DFT-r2SCAN run on Ba2HfN5Re (Pnma, no. 62) finished: calculated band gap = 1.28 eV
an optimally tuned hybrid with spin-orbit coupling run on Cl3PbRb (I4mm, no. 107) finished: calculated band gap = 4.41 eV
r²SCAN+rVV10 run on Au2Se3 (P2_1/m, no. 11), treated as non-magnetic finished: calculated band gap = 0.00 eV
GW (G0W0@r²SCAN) run on YbHgCl2 (P-3m1), start: r²SCAN finished: calculated band gap = 1.32 eV